Within HSE, tetragonal Pd3Hg5Te (P-4m2) is found to have a calculated electronic band gap of 0.0 eV.
Measurements on Cu2Se (phase not stated) find a band gap of 1.2 eV (possibly direct). Cu2Se (P43212) was studied in r²SCAN, where its calculated electronic band gap equals 0.6 eV.
Within r2SCAN+rVV10, SrHfSe3 (Cmcm) is found to have a calculated electronic band gap of 0.6 eV.
Experiment gives MgSnO3 (phase not stated) an optical gap of 3.38 eV (film, direct allowed, spray-deposited from 1:1 Mg:Sn solution, annealed at 500 C, Tauc plot). Within DD-RSH-CAM with spin-orbit coupling, ilmenite-type MgSnO3 is found to have a calculated electronic band gap of 6.1 eV.
cubic TiTaCo6 (Fm-3m) was studied in GGA-PBEsol, where its calculated electronic band gap equals 0.0 eV.
Within HSE, rhombohedral Sc3RhO6 (R3) is found to have a calculated electronic band gap of 3.9 eV.
Within an optimally tuned hybrid with spin-orbit coupling, monoclinic K6Ag6BrF23 (Cm) is found to have a calculated electronic band gap of 4.5 eV.
trigonal FeGaAlRhO6 (P3m1) was studied in r2SCAN+U, where its calculated electronic band gap equals 0.9 eV.